DFT results

Q: What does DFT (PBE) give for RuCuAl4 (P4/nmm) (+2% biaxial strain in the (001) plane)?
A: The average volume per atom is 16.9 Å³/atom.

Task: estimate the PBE+D3(BJ) result for TaMo3S5Se3 (Pm) (+0.75% uniaxial strain along [001]).
Answer: density of electronic states g(E) within roughly 0.4 eV on either side of the Fermi level 0.234 states/eV per atom, strain energy 0.088 meV per atom and uniaxial stress (tension positive) 0.468 GPa

Task: estimate the DFT-LDA result for α-silicon nitride (biaxially strained by +1% in the (0001) plane).
Answer: strain energy 3.146 meV per atom and average of the two in-plane principal stresses (tension taken as positive) 4.779 GPa

Task: estimate the PW91 result for TiSiC₂ (P6₃mc) (-4.5% axial strain along [11̄00] at fixed cross-section).
Answer: directional harmonic mean hole mass ⟨1/mh*⟩⁻¹ 0.449 m0

Q: What does PBE+D3(BJ) give for Sn₃S₄Se₂ (P3̄m1)?
A: The formation energy is -0.48 eV/atom.

Q: What does DFT (PBE) give for ScInN2 (R3m)?
A: The Debye temperature derived from elastic moduli is 406.9 K.

Q: What does DFT (PBE) give for high quartz (silica) (biaxially strained by +1.2% in the (0001) plane)?
A: The lowest optical phonon frequency at Γ (imaginary shown as negative) is 25.05 cm-1 and the one-third of the trace of the high-frequency dielectric tensor is 2.352.
In the lab, unstrained SiO2 (α-quartz, P3121) shows an electronic permittivity of 2.4.

Task: estimate the DFT (PBEsol) result for CdHfCs₂Br₆ (P3̄m1).
Answer: calculated VBM–CBM gap 0.00 eV

Q: What does DFT (PBEsol) give for FeMn₃La₄Si₄ (Pmm2)?
A: The density of electronic states g(E) within roughly 0.4 eV on either side of the Fermi level is 0.883 states/eV per atom, the spin polarization near the Fermi level is -36.72 % and the largest single-site spin moment (m_max) is 1.940 μ_B.

Task: estimate the DFT (PBEsol) result for SnBaGe₂O₇ (Imma).
Answer: theoretical density 6.582 g/cm^3, mean nearest-neighbor separation 1.977 Å, unit-cell parameter a 6.713 Å, lattice parameter b 7.253 Å, c-axis length 10.64 Å and ⟨d⟩ from the Sn site to its 2 NNs 1.966 Å

Q: What does DFT (PBEsol) give for CdMgS₂ (R3m) (biaxially strained by +1.5% in the (101̄0) plane)?
A: The calculated VBM–CBM gap is 1.71 eV.

Q: What does DFT (PBE) give for ZrHf₃S₃Se₅ (P3m1) (biaxially strained by +3.6% in the (0001) plane)?
A: The calculated lowest direct bandgap is 1.076 eV.